DFT results

low-cristobalite SiO2(101) carrying 4.9 single (Q³) SiOH groups per 100 Å², reaction O-Al(OMe)2* + H2O → O-Al(OH)(OMe)* + MeOH (co-reactant's ligand exchange; following O-H* + Al(OMe)3 → O-Al(OMe)2* + MeOH; the grafted Al is bonded to one O and one OH of the surface), in-plane supercell area of 1.63 nm²
functional: rev-vdW-DF2//r²SCAN+rVV10
remark: not checked against measurements
initial-state adsorption energy ΔE_ads (negative if energetically favourable): -1.00 eV
reaction energy with reactants and products at infinite separation: 1.04 eV
net energy change from isolated reactants to isolated products at the most favorable site examined: 0.00 eV
E(adsorbed products before desorption) − E(separated reactants): -0.72 eV
desorption energy of the gas-phase product: 1.76 eV